formula	symmetry	case	functional	remark	result
CuBiS2	Pnma	-	PBEsol+U	-	directionally averaged hole effective mass (harmonic mean) 1.270 m_0
Hg2SeS	P-4m2	-	TASK	doubtful: the gap is so narrow that the bands may be crossed or inverted	calculated direct band gap 0.124 eV
NNi3	P6322	(0001) biaxial strain, ε = +2%	PET-OMat-S (machine-learned potential)	-	E_strain 5.603 meV atom⁻¹; mean in-plane normal stress in the tension-positive convention 4.451 GPa
CuMnO2	P-1	on the lattice of NaMnO2	PBE	doubtful: the cells may differ in a second way, such as a distortion that only some of them made, so their differences needn't come from the stated change	mean distance to the closest neighbouring atom 1.988 Å; ⟨dNN⟩ (Cu site, 6-fold coordination) 2.389 Å
ordered Ge0.5Si0.5O2	I-4	(110) biaxial strain, ε = -1.2%	r2SCAN	-	relative change in the (110) interplanar spacing 0.599 %
Ag6SnZn	Pmm2	(100) biaxial strain, ε = -2.4%	PET-OMAD-S (machine-learned potential)	-	cell volume per atom 16.6 Å3/atom
CsCl-type AgLa	-	-	PBEsol	-	DOS within ~0.2 eV of EF 1.056 states/eV per atom; ⟨vF⟩ 4.815 10⁵ m/s; direction-averaged ωp 5.428 eV; ⟨ρλ⟩ (orientational average) 9.655 10⁻¹⁶ Ω m²
MgCd2HgTe4	Cm	-2.4% uniaxial strain along [001]	HSE06+D3(BJ)	-	calculated electronic band gap 1.44 eV